Calculated properties

the reaction H2O* → OH* + H* on Al-terminated γ-TiAl(110) | harmonic transition-state theory on optB88-vdW//rev-vdW-DF2 (remark: the same calculation in rev-vdW-DF2 missed its lab check on barriers) | base-10 logarithm of the forward reaction rate constant in s⁻¹ at 200 °C: 9.9 | base-10 logarithm of the forward reaction rate constant in s⁻¹ at 300 °C: 10.2 | base-10 logarithm of the forward reaction rate constant in s⁻¹ at 400 °C: 10.4 | log10 of the reverse rate constant in s⁻¹ at 300 °C, per site at unit coverages: -1.0 | log10 of the reaction probability per gas-surface collision at 300 °C: -0.4
BHCl(a) → BCl(a) + H(a) on the W(110) facet | harmonic transition-state theory on RPBE//rev-vdW-DF2 | base-10 logarithm of the forward reaction rate constant in s⁻¹ at 200 °C: 12.0 | base-10 logarithm of the forward reaction rate constant in s⁻¹ at 300 °C: 12.2 | base-10 logarithm of the forward reaction rate constant in s⁻¹ at 400 °C: 12.3 | log10 of the reverse rate constant in s⁻¹ at 300 °C, per site at unit coverages: 9.2
CH3C(N)NC(CH2)CH2O(a) → CH3C(N)NC(CH2)CH2(a) + O(a) on the Cu(111) facet | harmonic transition-state theory on RPBE//rev-vdW-DF2 | base-10 logarithm of the forward reaction rate constant in s⁻¹ at 200 °C: 0.8 | base-10 logarithm of the forward reaction rate constant in s⁻¹ at 300 °C: 2.9 | base-10 logarithm of the forward reaction rate constant in s⁻¹ at 400 °C: 4.3 | log10 of the reverse rate constant in s⁻¹ at 300 °C, per site at unit coverages: 5.5
*CH3C(O)NC + *O → *CH2C(O)NC + *OH on Ru(10-15) | harmonic transition-state theory on rev-vdW-DF2 (remark: this method missed its lab check on barriers; the barrier may be too low, as DFT didn't follow the whole path) | log₁₀(k_1/s⁻¹), forward step, per site with θ = 1 for each adsorbed reactant, T = 200 °C: -1.8 | log₁₀(k_1/s⁻¹), forward step, per site with θ = 1 for each adsorbed reactant, T = 300 °C: 0.6 | log₁₀(k_1/s⁻¹), forward step, per site with θ = 1 for each adsorbed reactant, T = 400 °C: 2.3 | log10 of the reverse rate constant in s⁻¹ at 300 °C, per site at unit coverages: 2.2
MoOBr2(a) → MoBr2(a) + O(a) on the Mo(321) facet | harmonic transition-state theory on r2SCAN+rVV10//rev-vdW-DF2 (remark: the same calculation in rev-vdW-DF2 missed its lab check on barriers; a pose with a barely broken bond is lower; further bonds break past the saddle) | base-10 logarithm of the forward reaction rate constant in s⁻¹ at 200 °C: 10.8 | base-10 logarithm of the forward reaction rate constant in s⁻¹ at 300 °C: 11.2 | base-10 logarithm of the forward reaction rate constant in s⁻¹ at 400 °C: 11.5
surface reaction N2H4* → NH2NH* + H* on the (111) face of iridium at an initial methylcyclopentadienyl (MeCp) coverage of 1.2 nm⁻², 1.61 nm² cell | harmonic transition-state theory on optB88-vdW//rev-vdW-DF2 (remark: the same calculation in rev-vdW-DF2 missed its lab check on clean surfaces' barriers) | base-10 logarithm of the forward reaction rate constant in s⁻¹ at 200 °C: 5.4 | base-10 logarithm of the forward reaction rate constant in s⁻¹ at 300 °C: 6.5 | base-10 logarithm of the forward reaction rate constant in s⁻¹ at 400 °C: 7.3 | log10 of the reverse rate constant in s⁻¹ at 300 °C, per site at unit coverages: 5.7
SiH3I* dissociation into SiH3* and I* on the Si-terminated C49-TiSi2(021) surface (a < c < b) | harmonic transition-state theory on optB88-vdW//rev-vdW-DF2 (remark: the same calculation in rev-vdW-DF2 missed its lab check on barriers; it probably has a faster way to split; the saddle is mainly another motion than the bond's breaking; further bonds break past the saddle) | base-10 logarithm of the forward reaction rate constant in s⁻¹ at 200 °C: 12.1 | base-10 logarithm of the forward reaction rate constant in s⁻¹ at 300 °C: 12.1 | base-10 logarithm of the forward reaction rate constant in s⁻¹ at 400 °C: 12.1 | log10 of the reverse rate constant in s⁻¹ at 300 °C, per site at unit coverages: -1.0 | log10 of the reaction probability per gas-surface collision at 300 °C: -1.2
the reaction SiHF3* → SiF3* + H* on Ru/Si-terminated CsCl-type RuSi(110) | harmonic transition-state theory on rev-vdW-DF2 (remark: this method missed its lab check on barriers; a pose with a barely broken bond is lower; the path may rise further; it probably has a faster way to split; only an estimate, as no saddle converged) | base-10 logarithm of the forward reaction rate constant in s⁻¹ at 200 °C: 11.8 | base-10 logarithm of the forward reaction rate constant in s⁻¹ at 300 °C: 11.8 | base-10 logarithm of the forward reaction rate constant in s⁻¹ at 400 °C: 11.9
reaction Co(Cp)* → Co* + (Cp)* on Si-terminated CoSi2(111) precovered with 16.1 Si per nm², 1.12 nm² cell | harmonic transition-state theory on r2SCAN+rVV10//rev-vdW-DF2 (remark: the same calculation in rev-vdW-DF2 missed its lab check on clean surfaces' barriers) | base-10 logarithm of the forward reaction rate constant in s⁻¹ at 200 °C: -7.1 | base-10 logarithm of the forward reaction rate constant in s⁻¹ at 300 °C: -3.6 | base-10 logarithm of the forward reaction rate constant in s⁻¹ at 400 °C: -1.2 | log10 of the reverse rate constant in s⁻¹ at 300 °C, per site at unit coverages: 8.1
the reaction Mo(NH2)Cl5* → Mo(HCl)(NH)Cl4* on Mo/N-terminated β-Mo2N(001) | harmonic transition-state theory on r2SCAN+rVV10//rev-vdW-DF2 (remark: the same calculation in rev-vdW-DF2 missed its lab check on barriers; may include the slab's own magnetism; only an estimate, as no saddle converged; further bonds break past the saddle) | base-10 logarithm of the forward reaction rate constant in s⁻¹ at 200 °C: -1.6 | base-10 logarithm of the forward reaction rate constant in s⁻¹ at 300 °C: 1.1 | base-10 logarithm of the forward reaction rate constant in s⁻¹ at 400 °C: 3.0 | log10(k_−1/s⁻¹), reverse step, T = 300 °C: 4.3
Ta(CH3O)3(NH3)* decomposition to Ta(CH3O)3* and NH3* over the N-terminated (10-11) facet of epsilon-TaN | harmonic transition-state theory on rev-vdW-DF2 (remark: this method missed its lab check on barriers) | base-10 logarithm of the forward reaction rate constant in s⁻¹ at 200 °C: 4.0 | base-10 logarithm of the forward reaction rate constant in s⁻¹ at 300 °C: 5.7 | base-10 logarithm of the forward reaction rate constant in s⁻¹ at 400 °C: 6.9 | log10 of the reverse rate constant in s⁻¹ at 300 °C, per site at unit coverages: -2.9
surface reaction CH3O_ads → HCHO_ads + H_ads on tetragonal MoSi2(110) terminated by both Mo and Si atoms | harmonic transition-state theory on rev-vdW-DF2 (remark: this method missed its lab check on barriers) | base-10 logarithm of the forward reaction rate constant in s⁻¹ at 200 °C: 2.0 | base-10 logarithm of the forward reaction rate constant in s⁻¹ at 300 °C: 3.6 | base-10 logarithm of the forward reaction rate constant in s⁻¹ at 400 °C: 4.8 | log10 of the reverse rate constant in s⁻¹ at 300 °C, per site at unit coverages: 3.4
reaction Rh(Me-amd)(CO)2* → Rh(Me-amd)(CO)* + CO* on Si-terminated MnP-type RhSi(011) (axes b < a < c), Me-amd: N,N'-dimethylacetamidinate | harmonic transition-state theory on rev-vdW-DF2 (remark: this method missed its lab check on barriers; the saddle has no imaginary mode on a rigid slab) | base-10 logarithm of the forward reaction rate constant in s⁻¹ at 200 °C: 4.9 | base-10 logarithm of the forward reaction rate constant in s⁻¹ at 300 °C: 6.3 | base-10 logarithm of the forward reaction rate constant in s⁻¹ at 400 °C: 7.3 | log10 of the reverse rate constant in s⁻¹ at 300 °C, per site at unit coverages: 4.6 | log10 of the reaction probability per gas-surface collision at 300 °C: 0.0
RhCl(CO)2(a) → RhCl(CO)(a) + CO(a) on Rh(111) precovered with 6.0 × 10¹⁴ NH/cm², 1.01 nm² cell | harmonic transition-state theory on RPBE//rev-vdW-DF2 (remark: the layer rearranges into a higher form than its reference, and a lower one may exist; may be too fast, as any rise to the separated fragments isn't counted) | base-10 logarithm of the forward reaction rate constant in s⁻¹ at 200 °C: 8.7 | base-10 logarithm of the forward reaction rate constant in s⁻¹ at 300 °C: 9.4 | base-10 logarithm of the forward reaction rate constant in s⁻¹ at 400 °C: 10.0 | log10(reaction probability per collision from the gas) at 300 °C, site blocking by the layer ignored: 0.0
CH3CH2CH(a) → CH3CH2C(a) + H(a) on the Ni(111) facet | harmonic transition-state theory on r2SCAN+rVV10//rev-vdW-DF2 (remark: the same calculation in rev-vdW-DF2 missed its lab check on barriers; the saddle is mainly another motion than the bond's breaking) | base-10 logarithm of the forward reaction rate constant in s⁻¹ at 200 °C: 11.3 | base-10 logarithm of the forward reaction rate constant in s⁻¹ at 300 °C: 11.6 | base-10 logarithm of the forward reaction rate constant in s⁻¹ at 400 °C: 11.8 | log10 of the reverse rate constant in s⁻¹ at 300 °C, per site at unit coverages: 6.5
loss of one Cl atom from adsorbed SiHCl2 to the surface, forming SiHCl* and Cl*, on Si-terminated NiSi2(111) | harmonic transition-state theory on RPBE//rev-vdW-DF2 | base-10 logarithm of the forward reaction rate constant in s⁻¹ at 200 °C: 3.4 | base-10 logarithm of the forward reaction rate constant in s⁻¹ at 300 °C: 5.0 | base-10 logarithm of the forward reaction rate constant in s⁻¹ at 400 °C: 6.1 | log10 of the reverse rate constant in s⁻¹ at 300 °C, per site at unit coverages: 4.2
B–Cl bond cleavage in adsorbed BCl on Co(0001), leaving B* and Cl* | harmonic transition-state theory on optB88-vdW//rev-vdW-DF2 (remark: the same calculation in rev-vdW-DF2 missed its lab check on barriers) | base-10 logarithm of the forward reaction rate constant in s⁻¹ at 200 °C: 1.6 | base-10 logarithm of the forward reaction rate constant in s⁻¹ at 300 °C: 3.5 | base-10 logarithm of the forward reaction rate constant in s⁻¹ at 400 °C: 4.8 | log10 of the reverse rate constant in s⁻¹ at 300 °C, per site at unit coverages: 6.4
loss of one I atom from adsorbed SiI2N(CH3)2 to the surface, forming SiIN(CH3)2* and I*, on Si-terminated WSi2(112) in the tetragonal phase | harmonic transition-state theory on optB88-vdW//rev-vdW-DF2 (remark: the same calculation in rev-vdW-DF2 missed its lab check on barriers) | base-10 logarithm of the forward reaction rate constant in s⁻¹ at 200 °C: 11.9 | base-10 logarithm of the forward reaction rate constant in s⁻¹ at 300 °C: 12.0 | base-10 logarithm of the forward reaction rate constant in s⁻¹ at 400 °C: 12.1 | log10 of the reverse rate constant in s⁻¹ at 300 °C, per site at unit coverages: 9.4
the reaction Co(PF3)* → Co* + PF3* on Co/Si-terminated CoSi(100) | harmonic transition-state theory on optB88-vdW//rev-vdW-DF2 (remark: the same calculation in rev-vdW-DF2 missed its lab check on barriers) | base-10 logarithm of the forward reaction rate constant in s⁻¹ at 200 °C: 8.4 | base-10 logarithm of the forward reaction rate constant in s⁻¹ at 300 °C: 9.1 | base-10 logarithm of the forward reaction rate constant in s⁻¹ at 400 °C: 9.7 | log10 of the reverse rate constant in s⁻¹ at 300 °C, per site at unit coverages: 9.1
CH2OH(ads) → CH2(ads) + OH(ads) on Al-terminated theta-CuAl2(001) | harmonic transition-state theory on optB88-vdW//rev-vdW-DF2 (remark: the same calculation in rev-vdW-DF2 missed its lab check on barriers) | base-10 logarithm of the forward reaction rate constant in s⁻¹ at 200 °C: 9.2 | base-10 logarithm of the forward reaction rate constant in s⁻¹ at 300 °C: 10.0 | base-10 logarithm of the forward reaction rate constant in s⁻¹ at 400 °C: 10.5 | log10 of the reverse rate constant in s⁻¹ at 300 °C, per site at unit coverages: -8.5
Co(tmeda)Cl2* + Al(CH3)2Cl* → Co(tmeda)Cl* + Al(CH3)2Cl2* on the Al/Co-terminated CoAl(110) surface, tmeda: tetramethylethylenediamine | harmonic transition-state theory on optB88-vdW//rev-vdW-DF2 (remark: the same calculation in rev-vdW-DF2 missed its lab check on barriers; close to its periodic image, so may depend on the cell's size; only an estimate, as no saddle converged; further bonds break past the saddle) | log₁₀(k_1/s⁻¹), forward step, per site with θ = 1 for each adsorbed reactant, T = 200 °C: 5.2 | log₁₀(k_1/s⁻¹), forward step, per site with θ = 1 for each adsorbed reactant, T = 300 °C: 6.2 | log₁₀(k_1/s⁻¹), forward step, per site with θ = 1 for each adsorbed reactant, T = 400 °C: 6.9
reaction AlCpI2* → AlI2* + (Cp)* on Al-terminated Al3Ta(110) | harmonic transition-state theory on rev-vdW-DF2 (remark: this method missed its lab check on barriers) | base-10 logarithm of the forward reaction rate constant in s⁻¹ at 200 °C: 7.9 | base-10 logarithm of the forward reaction rate constant in s⁻¹ at 300 °C: 8.7 | base-10 logarithm of the forward reaction rate constant in s⁻¹ at 400 °C: 9.3 | log10 of the reverse rate constant in s⁻¹ at 300 °C, per site at unit coverages: 10.5 | log10 of the reaction probability per gas-surface collision at 300 °C: 0.0